{"formula": "Bi2O6SrZr", "sg": "R-3", "case": "on the lattice of CaBi2ZrO6", "xc": "DFT (r2SCAN)", "lowest ω_opt(Γ) (< 0 if imaginary) [cm-1]": 85.56, "ε∞ (isotropic average)": 4.959, "directionally averaged long-wavelength refractive index": 2.227, "double refraction (ne − no)": -0.018}